Simulation summary

Within r²SCAN, the (100) MnCoSn4 surface in I422, no. 97 (9.6-Å-thick slab) (remark: doubtful) is found to have a workfunction of 4.27 eV. Within r2SCAN+rVV10, the (110) Ni5As surface in C2/m, no. 12 (4.1-Å-thick slab) is found to have a workfunction of 4.99 eV. The point defect Cl_Se (site 2 of 3) in a sheet of ordered MoS0.5Se1.5 (substitution level 1/18) was studied in r2SCAN+D3(BJ) (remark: doubtful), where its workfunction equals 4.26 eV. the (010) ordered AlAs0.5Sb0.5 surface in R-3m, no. 166 (5.7-Å-thick slab) was studied in HSE, where its workfunction equals 3.97 eV. The (010) surface of La3NiSi3 in Imm2 (10.8 Å film) was studied in GGA-PBEsol, where its workfunction equals 3.53 eV. the (0001) Ti2Pt3Zn2 surface in R-3m, no. 166 (6.6-Å-thick slab) was studied in LDA, where its workfunction equals 4.77 eV. Within BEEF-vdW, the (010) surface of Y2Al in Pnma (7.6 Å film) is found to have a workfunction of 3.72 eV. Within GGA-PBEsol, the (11-20) Ru2CoAg surface in P3m1, no. 156 (6.7-Å-thick slab) is found to have a workfunction of 4.52 eV. The (11-20) surface of CaAg2Ga in R-3m (11.3 Å film) was studied in r²SCAN, where its workfunction equals 3.84 eV. Within GGA-PBEsol, the (100) Sr2Ca2SbBiO surface in I4mm, no. 107 (11.9-Å-thick slab) is found to have a workfunction of 3.16 eV. Within r²SCAN, a (100) film of Fe3Ir8 (about 8 Å thick ({510} on the underlying cubic axes), with Pt for the outermost Ir) (remark: doubtful) is found to have a workfunction of 5.05 eV. The (0001) surface of Ta2W3Mo2 in R-3m (12.9 Å film) was studied in LDA, where its workfunction equals 3.89 eV.